amorphous form of InGaZnO$_4$, O atom (bonded to 2 In and 1 Ga; to 3 In and 1 Ga without the defect; 1.58 Å from the defect) at interstitial H (charge -1; as a hydroxyl; nearest metals Ga at 2.3 Å, Ga at 2.5 Å, Zn at 2.8 Å, In at 2.9 Å and In at 3.0 Å) by r2SCAN meta-GGA (remark: not checked against measurements; a learned potential made the glass; it may ionize in a larger cell; metals trap two of the electrons, and in HSE06 such forms are almost never as stable as charge +1; includes a lasting rearrangement of the glass; without the cell's charged background, about 0.2 eV higher per unit of positive charge; with the core hole its sign may differ) → O 1s BE shift (initial state only) vs. mean O BE of the defect-free film -0.43 eV, initial-state O 1s core-level shift (CLS) from the same atom's binding energy in the pristine structure -0.36 eV